Simulation summary

r²SCAN run on eta-Zn2Mg (10-11) surface, outermost layer half a layer of Zn, subsurface 2 Zn finished: work function = 4.2 eV
r²SCAN run on tetragonal zirconium trialuminide (001) surface, outermost layer 2 Al, subsurface Al finished: work function = 4.2 eV; vs experimental value: ZrAl3 (phase not stated): work function 3.31 eV (1400 K, approximate)